{"compound": "Rb3Sc3HfSe8", "space_group": "R-3m", "system": "at 300 K", "method": "r²SCAN+rVV10", "50% thermal conductivity accumulation frequency [1/cm]": 35, "90% thermal conductivity accumulation frequency [1/cm]": 165}
{"compound": "PrOI", "space_group": "P4/nmm", "system": "at 300 K", "method": "r²SCAN+rVV10", "50% thermal conductivity accumulation frequency [1/cm]": 59, "90% thermal conductivity accumulation frequency [1/cm]": 360}
{"compound": "Al5 Cu1 Se8", "space_group": "C2", "system": "T/K = 600", "method": "r2SCAN meta-GGA", "50% thermal conductivity accumulation frequency [1/cm]": 36, "90% thermal conductivity accumulation frequency [1/cm]": 76}
{"compound": "ilmenite-type MgSnO3", "space_group": "R-3", "system": "T/K = 300", "method": "r2SCAN meta-GGA", "50% thermal conductivity accumulation frequency [1/cm]": 70, "90% thermal conductivity accumulation frequency [1/cm]": 216}